DFT results

Formula; Symmetry; Functional; Mean atomic volume [Å³/atom]
orthorhombic TaMn₆Pd intermetallic; No. 38; r2SCAN; 15